the aqueous wet-etch step in which water breaks the Si-Br bond of the post-halogen-etch silicon model cluster Si(SiH$_{3}$)$_{3}$-Br (with 1 more explicit water, in pure H2O, adduct-forming associative path) was studied in PBE0-D3(BJ)/SMD//B3LYP-D4 (remark: this method missed its lab check; rough, as its top isn't a saddle), where its maximum Gibbs energy rise from the reactants or any minimum to a later transition state at 25 °C equals 70.7 kJ mol⁻¹ and its log10 of the pseudo-first-order Eyring rate constant per bond in s⁻¹ at 25 °C in pure water equals 0.4. the aqueous cleavage of the Sn-O bond of Sn(OH)3-OIn(OH)2(H2O) (a cluster model of an oxide of In, Ga, Zn or Sn, such as IGZO or ITO) by H3PO4 (3 further explicit waters, etchant at 1 mol/L, a path on which the metal first binds the new group) was studied in ωB97M-V/SMD//B3LYP-D4 (remark: this method missed its lab check; the metal has fewer neighbors than in many solids, so may react far more easily than its film; the metal may hold too few waters; ωB97M-V's barriers on metals are below measured ones; forms with a further bridge, which can be much lower, were left out), where its free energy of activation ΔG$_{act}$ (25 °C, max. rise from reactants or any prior minimum, even off-path) equals 62.9 kJ mol⁻¹ and its common logarithm of the transition-state theory (TST) rate per bond per second in 1 molar etchant at 25 °C equals 1.8. Within r²SCAN-D4/SMD//B3LYP-D4, rupture of the Ti–O bond of Ti(OH)$_{3}$-OTi(OH)$_{3}$ (a molecular model of TiO$_{2}$) on attack by acetic acid in water (3 additional explicit waters, etchant concentration 1 mol/L, via initial coordination of the entering group to the metal) (remark: this method missed its lab check; rough, as its top isn't a saddle; B3LYP-D4 and ωB97M-V disagree, so the saddle may be misplaced; the metal has fewer neighbors than in many solids, so may react far more easily than its film; the metal may hold too few waters; ωB97M-V's barriers on metals are below measured ones; forms with a further bridge, which can be much lower, were left out) is found to have a free energy of activation ΔG$_{act}$ (25 °C, max. rise from reactants or any prior minimum, even off-path) of 50.9 kJ mol⁻¹ and a common logarithm of the transition-state theory (TST) rate per bond per second in 1 molar etchant at 25 °C of 3.9. the aqueous cleavage of the Si-O bond of SiF3-OTi(OH)3 (a cluster model of a silicate of Ti) by HF2⁻ (3 further explicit waters, etchant at 1 mol/L, associative path) was studied in ωB97M-V/C-PCM//B3LYP-D4 (remark: this method missed its lab check; the metal has fewer neighbors than in many solids, so may react far more easily than its film; the metal may hold too few waters; forms with a further bridge, which can be much lower, were left out), where its maximum Gibbs energy rise from the reactants or any minimum to a later transition state at 25 °C equals 70.6 kJ mol⁻¹ and its common logarithm of the transition-state theory (TST) rate per bond per second in 1 molar etchant at 25 °C equals 0.4. the cleavage of the Mo–O bond by aqueous F⁻ in the MoO$_{2}$(OH)-OMoO$_{2}$OH cluster model of MoO$_{3}$ (alternative path (not the lowest found) with the incoming ligand adding to the metal first, 2 extra explicit waters, 1 M etchant) was studied in PBE0-D3(BJ)/SMD//B3LYP-D4 (remark: this method missed its lab check; the metal has fewer neighbors than in many solids, so may react far more easily than its film; the metal may hold too few waters; ωB97M-V's barriers on metals are below measured ones; forms with a further bridge, which can be much lower, were left out), where its maximum Gibbs energy rise from the reactants or any minimum to a later transition state at 25 °C equals 41.4 kJ mol⁻¹. Within ωB97M-V/C-PCM//B3LYP-D4, the aqueous cleavage of the Si-O bond of Si(C(CH3)3)(CH3)2-OSiH3 (a cluster model of a silylated oxide or low-k film) by acid hydrolysis with H3O⁺ (3 further explicit waters, etchant at 1 mol/L, direct path with no adduct) (remark: this method missed its lab check; probably too high, as the hydronium must stay beside the bond) is found to have a maximum Gibbs energy rise from the reactants or any minimum to a later transition state at 25 °C of 112.4 kJ mol⁻¹ and a common logarithm of the transition-state theory (TST) rate per bond per second in 1 molar etchant at 25 °C of -6.9. Within r²SCAN-D4/SMD//B3LYP-D4, the aqueous-phase oxidation of SiH$_{2}$(GeH$_{3}$)-GeH$_{3}$ (a cluster representing SiGe) at the Si-Ge bond by the HO$_{2}$⁻ ion (no further explicit waters, etchant at 1 mol/L, an alternative to the lowest path found, multistep oxidation) (remark: this method missed its lab check; rough, as a constrained structure stands in for a saddle; with so few waters the barrier may be far off; ωB97M-V's barriers for Ge and SiGe are far above those from measured etch rates) is found to have a maximum Gibbs energy rise from the reactants or any minimum to a later transition state at 25 °C of 28.5 kJ mol⁻¹. Within DLPNO-CCSD(T)/CBS//B3LYP-D4 plus ωB97M-V/SMD solvation, the aqueous oxidation of the Si-B bond of SiH2(OH)-BH3⁻ (a cluster model of boron-doped silicon) by H2O2 with HCl (1 mol dm⁻³ preassociated etchant, 3 further water molecules treated explicitly, oxidation in one elementary step) (remark: this method missed its lab check; another of the molecules may react from a side branch more easily; a lower path may exist) is found to have a free energy of activation ΔG$_{act}$ (25 °C, max. rise from reactants or any prior minimum, even off-path) of 114.6 kJ mol⁻¹ and a log10(k$_{Eyring}$/s⁻¹) per bond at 25 °C with 1 mol/L pre-associated etchant of -7.3. the aqueous oxidation of the Si-Si bond of SiF3-SiH(SiH3)2 (a cluster model of silicon) by HO2⁻ (3 further explicit waters, etchant at 1 mol/L, an alternative to the lowest path found, multistep oxidation) was studied in r²SCAN-D4/SMD//B3LYP-D4 (remark: this method missed its lab check; rough, as a constrained structure stands in for a saddle), where its maximum Gibbs energy rise from the reactants or any minimum to a later transition state at 25 °C equals 19.8 kJ mol⁻¹. Within ωB97M-V/C-PCM//B3LYP-D4, the wet-etch step in which aqueous HF$_{2}$⁻ breaks the Ti-O bond of the TiO$_{2}$ cluster model TiF$_{3}$-OTi(OH)$_{3}$ (3 further explicit waters, etchant at 1 mol/L, a second alternative to the lowest path found, a path on which the metal first binds the new group) (remark: this method missed its lab check; the metal has fewer neighbors than in many solids, so may react far more easily than its film; the metal may hold too few waters; ωB97M-V's barriers on metals are below measured ones; forms with a further bridge, which can be much lower, were left out) is found to have a maximum Gibbs energy rise from the reactants or any minimum to a later transition state at 25 °C of 78.5 kJ mol⁻¹. Within ωB97M-V/C-PCM//B3LYP-D4, the oxidative attack of HO$_{2}$⁻ on the Si–Si bond of the Si(SiH$_{3}$)F$_{2}$–SiH$_{3}$ cluster model of Si in water (1 further explicit water, etchant at 1 mol/L, multistep oxidation) (remark: this method missed its lab check; with so few waters the barrier may be far off) is found to have a maximum Gibbs energy rise from the reactants or any minimum to a later transition state at 25 °C of 27.6 kJ mol⁻¹ and a common logarithm of the transition-state theory (TST) rate per bond per second in 1 molar etchant at 25 °C of 8.0. the aqueous cleavage of the Si-O bond of Si(OH)F2-OSi(OH)3 (a cluster model of SiO2) by HF with H3PO4 (3 further explicit waters, etchant at 1 mol/L, its parts already together, an alternative to the lowest path found, associative path) was studied in PBE0-D3(BJ)/SMD//B3LYP-D4 (remark: this method missed its lab check), where its maximum Gibbs energy rise from the reactants or any minimum to a later transition state at 25 °C equals 35.7 kJ mol⁻¹. Within ωB97M-V/C-PCM//B3LYP-D4, rupture of the silicon–oxygen bond of the low-k organosilicate model compound Si(CH$_{3}$)F$_{2}$-OSiH$_{3}$ by the F⁻ anion in an aqueous medium (3 additional explicit H₂O, etchant at 1 mol L⁻¹, associative reaction path) (remark: this method missed its lab check; rough, as its top isn't a saddle) is found to have a maximum Gibbs energy rise from the reactants or any minimum to a later transition state at 25 °C of 75.9 kJ mol⁻¹ and a common logarithm of the transition-state theory (TST) rate per bond per second in 1 molar etchant at 25 °C of -0.5. the aqueous cleavage of the Si-O bond of Si(CH3)2(OH)-OSiH3 (a cluster model of a low-k organosilicate) by H2PO4⁻ (3 further explicit waters, etchant at 1 mol/L, associative path) was studied in PBE0-D3(BJ)/SMD//B3LYP-D4 (remark: this method missed its lab check), where its maximum Gibbs energy rise from the reactants or any minimum to a later transition state at 25 °C equals 97.6 kJ mol⁻¹ and its common logarithm of the transition-state theory (TST) rate per bond per second in 1 molar etchant at 25 °C equals -4.3. aqueous Si–Si bond cleavage in Si(SiH$_{3}$)$_{2}$F-SiH$_{3}$ (a cluster model of silicon) by H2O with the assistance of NH$_{3}$ (3 extra explicit H2O, [etchant] = 1 M, associative alternative to the lowest pathway found) was studied in ωB97M-V/C-PCM//B3LYP-D4 (remark: this method missed its lab check), where its maximum Gibbs energy rise from the reactants or any minimum to a later transition state at 25 °C equals 60.8 kJ mol⁻¹. Within PBE0-D3(BJ)/SMD//B3LYP-D4, aqueous Si–N bond breaking in Si(NH$_{2}$)F$_{2}$–N(SiH$_{3}$)$_{2}$ (model cluster for silicon nitride) by the HO$_{2}$⁻ ion without breaking its O–O bond (3 extra explicit H2O, [etchant] = 1 M, associative alternative to the lowest pathway found) (remark: this method missed its lab check; rough, as a constrained structure stands in for a saddle; ωB97M-V's Si-N barriers are far below those from measured etch rates) is found to have a maximum Gibbs energy rise from the reactants or any minimum to a later transition state at 25 °C of 49.4 kJ mol⁻¹. Within ωB97M-V/SMD//B3LYP-D4, the wet-etch step in which aqueous F⁻ together with NH$_{4}$⁺ breaks the Ge-Si bond of GeH$_{3}$-SiH$_{3}$ (cluster model for SiGe) (3 extra explicit H2O, [preassociated etchant] = 1 M, direct route, no adduct) (remark: this method missed its lab check; rough, as its top isn't a saddle; ωB97M-V's barriers for Ge and SiGe are far above those from measured etch rates) is found to have a maximum Gibbs energy rise from the reactants or any minimum to a later transition state at 25 °C of 163.3 kJ mol⁻¹ and a log10(k$_{Eyring}$/s⁻¹) per bond at 25 °C with 1 mol/L pre-associated etchant of -15.8. Within LC-ωPBE-D3(BJ)/SMD//B3LYP-D4, breaking of the Si–N bond in the SiCN model compound Si(CH$_{2}$SiH$_{3}$)(OH)$_{2}$-NHSiH$_{3}$ by HF combined with H$_{3}$PO$_{4}$ under aqueous conditions (reactants plus 3 explicit H2O, preformed etchant complex conc. 1 M, associative mechanism) (remark: this method missed its lab check; ωB97M-V's Si-N barriers are far below those from measured etch rates) is found to have a maximum Gibbs energy rise from the reactants or any minimum to a later transition state at 25 °C of 46.5 kJ mol⁻¹ and a log10(k$_{Eyring}$/s⁻¹) per bond at 25 °C with 1 mol/L pre-associated etchant of 4.6. Within PBE0-D3(BJ)/SMD//B3LYP-D4, aqueous Ge–N bond cleavage by H$_{2}$O$_{2}$ (O–O bond intact) in the GeF$_{3}$-NHGe(OH)$_{3}$ cluster model of an oxidized germanium nitride surface (3 additional explicit H₂O, etchant at 1 mol L⁻¹, associative reaction path) (remark: this method missed its lab check; rough, as its top isn't a saddle) is found to have a free energy of activation ΔG$_{act}$ (25 °C, max. rise from reactants or any prior minimum, even off-path) of 51.9 kJ mol⁻¹ and a common logarithm of the transition-state theory (TST) rate per bond per second in 1 molar etchant at 25 °C of 3.7. Within r²SCAN-D4/SMD//B3LYP-D4, the cleavage of the Ge–Ge bond in Ge(GeH$_{3}$)(OH)$_{2}$-GeH$_{3}$ (Ge cluster model) by HF in aqueous solution (1 further explicit water, etchant at 1 mol/L, an alternative to the lowest path found, direct path with no adduct) (remark: this method missed its lab check; ωB97M-V's barriers for Ge and SiGe are far above those from measured etch rates) is found to have a maximum Gibbs energy rise from the reactants or any minimum to a later transition state at 25 °C of 171.2 kJ mol⁻¹. the Si-H bond of Si(OSiH$_{3}$)$_{3}$-H, a model cluster for native silicon oxide, oxidized by aqueous Cl$_{2}$ (3 additional explicit water molecules, 1 M etchant, single-step oxidation) was studied in r²SCAN-D4/SMD//B3LYP-D4 (remark: this method missed its lab check), where its maximum Gibbs energy rise from the reactants or any minimum to a later transition state at 25 °C equals 68.5 kJ mol⁻¹ and its common logarithm of the transition-state theory (TST) rate per bond per second in 1 molar etchant at 25 °C equals 0.8. the Si-O bond-breaking step in wet etching of SiO$_{2}$ (modeled by the Si(OH)$_{2}$F-OSiH$_{3}$ cluster) by liquid water (no explicit water beyond the model, etchant concentration 1 mol·L⁻¹, associative mechanism) was studied in r²SCAN-D4/SMD//B3LYP-D4 (remark: this method missed its lab check), where its maximum Gibbs energy rise from the reactants or any minimum to a later transition state at 25 °C equals 116.4 kJ mol⁻¹ and its log10 of the pseudo-first-order Eyring rate constant per bond in s⁻¹ at 25 °C in pure water equals -7.6. Within LC-ωPBE-D3(BJ)/SMD//B3LYP-D4, the aqueous cleavage of the Si-H bond in SiH(NH$_{2}$)$_{2}$-H (cluster model of H-rich nitride or polysilazane) by HF$_{2}$⁻ (3 extra explicit H2O, [etchant] = 1 M, associative alternative to the lowest pathway found) (remark: this method missed its lab check) is found to have a maximum Gibbs energy rise from the reactants or any minimum to a later transition state at 25 °C of 98.3 kJ mol⁻¹. Si–O bond cleavage in Si(OSiH$_{3}$)$_{2}$(OH)-OH (SiO$_{2}$ cluster model) by HO$_{2}$⁻ in aqueous solution with the anion's O–O bond left intact (3 additional explicit H₂O, etchant at 1 mol L⁻¹, associative reaction path) was studied in ωB97M-V/SMD//B3LYP-D4 (remark: this method missed its lab check), where its maximum Gibbs energy rise from the reactants or any minimum to a later transition state at 25 °C equals 66.7 kJ mol⁻¹, its common logarithm of the transition-state theory (TST) rate per bond per second in 1 molar etchant at 25 °C equals 1.1 and its log10 of the dilute-limit bimolecular TST rate constant per bond in M⁻¹ s⁻¹ at 25 °C equals 4.2. the aqueous-phase oxidation of SiH(OH)$_{2}$-GeH$_{3}$ (a cluster representing SiGe) at the Si-Ge bond by the ClO⁻ ion (3 additional explicit water molecules, 1 M etchant, stepwise oxidation) was studied in ωB97M-V/SMD//B3LYP-D4 (remark: this method missed its lab check; only the oxidant's O transfer was searched, and its Cl transfer may be much faster; ωB97M-V's barriers for Ge and SiGe are far above those from measured etch rates), where its maximum Gibbs energy rise from the reactants or any minimum to a later transition state at 25 °C equals 34.7 kJ mol⁻¹, its common logarithm of the transition-state theory (TST) rate per bond per second in 1 molar etchant at 25 °C equals 6.7 and its log10 of the dilute-limit bimolecular TST rate constant per bond in M⁻¹ s⁻¹ at 25 °C equals 6.7. Within LC-ωPBE-D3(BJ)/SMD//B3LYP-D4, the cleavage of the Si–N bond in the silicon nitride model cluster Si(NHSiH$_{3}$)(OH)$_{2}$-NHSiH$_{3}$ by aqueous HF$_{2}$⁻ in the presence of NH$_{4}$⁺ (3 additional explicit solvent waters, etchant standard state 1 mol/L, etchant pieces together from the start, second alternative route, associative) (remark: this method missed its lab check; ωB97M-V's Si-N barriers are far below those from measured etch rates) is found to have a maximum Gibbs energy rise from the reactants or any minimum to a later transition state at 25 °C of 58.6 kJ mol⁻¹. the aqueous cleavage of the Ge-Si bond of Ge(SiH3)2(OH)-SiH3 (a cluster model of SiGe) by water (helped by NH3) (3 further explicit waters, etchant at 1 mol/L, an alternative to the lowest path found, direct path with no adduct) was studied in ωB97M-V/C-PCM//B3LYP-D4 (remark: this method missed its lab check; rough, as a constrained structure stands in for a saddle; ωB97M-V's barriers for Ge and SiGe are far above those from measured etch rates), where its maximum Gibbs energy rise from the reactants or any minimum to a later transition state at 25 °C equals 130.1 kJ mol⁻¹. the reaction of NH$_{3}$ with TaO(OH)$_{2}$–OTaO(OH)$_{2}$ (model compound for Ta$_{2}$O$_{5}$) that cleaves the Ta–O linkage in aqueous solution (alternative path (not the lowest found) with the incoming ligand adding to the metal first, 3 extra explicit waters, 1 M etchant) was studied in r²SCAN-D4/SMD//B3LYP-D4 (remark: this method missed its lab check; the metal has fewer neighbors than in many solids, so may react far more easily than its film; the metal may hold too few waters; ωB97M-V's barriers on metals are below measured ones; forms with a further bridge, which can be much lower, were left out), where its maximum Gibbs energy rise from the reactants or any minimum to a later transition state at 25 °C equals 72.3 kJ mol⁻¹. the Si–Si cleavage step in silicon wet etching by aqueous HF with H$_{3}$O⁺ (cluster model SiF$_{3}$-SiH$_{3}$) (reactants plus 3 explicit H2O, preformed etchant complex conc. 1 M, associative mechanism) was studied in PBE0-D3(BJ)/SMD//B3LYP-D4 (remark: this method missed its lab check), where its maximum Gibbs energy rise from the reactants or any minimum to a later transition state at 25 °C equals 142.3 kJ mol⁻¹ and its log10(k$_{Eyring}$/s⁻¹) per bond at 25 °C with 1 mol/L pre-associated etchant equals -12.1. Within ωB97M-V/C-PCM//B3LYP-D4, the aqueous cleavage of the Sn-O bond of Sn(OH)3-OIn(OH)2(H2O) (a cluster model of an oxide of In, Ga, Zn or Sn, such as IGZO or ITO) by oxalic acid (3 additional explicit waters, etchant concentration 1 mol/L, via initial coordination of the entering group to the metal) (remark: this method missed its lab check; the metal has fewer neighbors than in many solids, so may react far more easily than its film; the metal may hold too few waters; ωB97M-V's barriers on metals are below measured ones; forms with a further bridge, which can be much lower, were left out) is found to have a maximum Gibbs energy rise from the reactants or any minimum to a later transition state at 25 °C of 61.1 kJ mol⁻¹ and a common logarithm of the transition-state theory (TST) rate per bond per second in 1 molar etchant at 25 °C of 2.1. the oxidative attack of H$_{2}$O$_{2}$ on the Si–Si bond of Si(SiH$_{3}$)F$_{2}$–SiH$_{3}$ (a cluster representing silicon) in water (1 further explicit water, etchant at 1 mol/L, an alternative to the lowest path found, one-step oxidation) was studied in PBE0-D3(BJ)/SMD//B3LYP-D4 (remark: this method missed its lab check), where its maximum Gibbs energy rise from the reactants or any minimum to a later transition state at 25 °C equals 96.1 kJ mol⁻¹. Within ωB97M-V/C-PCM//B3LYP-D4, the aqueous cleavage of the Si-O bond of Si(OH)2F-OSi(OH)3 (a cluster model of SiO2) by HF (6 further explicit waters, etchant at 1 mol/L, an alternative to the lowest path found, associative path) (remark: this method missed its lab check) is found to have a maximum Gibbs energy rise from the reactants or any minimum to a later transition state at 25 °C of 40.9 kJ mol⁻¹.